Simulation summary

Compound	Symmetry	Case	Theory	Remark	Result
(110)-oriented zinc-blende cadmium oxide surface	-	thickness t = 5.4 Å	DFT-PBE	-	ionization potential 5.50 eV
MnCoAl2	P4/mmm	(110) surface, 7.9 Å film	DFT-PBEsol	-	magnetization M 0.68 μB per atom
hcp Pb	P63/mmc	-	DFT-PBE	-	electronic density of states near the Fermi level (within about 0.2 eV) 0.568 states/eV per atom; Fermi velocity averaged over the Fermi surface 11.16 10⁵ m/s
monoclinic WMo2S6	Cm, No. 8	free-standing 2D crystal, thickness 1 layer	PBE+D3(BJ)	-	average nearest-neighbor distance 2.405 angstrom; z_max − z_min of the atomic positions 3.140 angstrom; a-axis length 5.468 angstrom
(110)-oriented B2 ruthenium aluminide surface	Pm-3m, No. 221	thickness t = 4.2 Å	DFT-PBEsol	-	work function 4.79 eV
(11-20)-oriented rhombohedral InAlPAs surface	R3m, No. 160	thickness t = 6.1 Å	DFT (LDA)	-	EA 4.98 eV
MgSiO3	C2/m	(100) surface, 18.8 Å film	DFT-PBE	-	EA 3.34 eV
hexagonal MoRu3	P63/mmc, No. 194	neutral missing molybdenum atom (v_{Mo}), Mo-rich limit, 24-atom supercell	r2SCAN+D3(BJ)-ATM	doubtful: it includes the strain energy of another functional's geometry	E_f 3.50 eV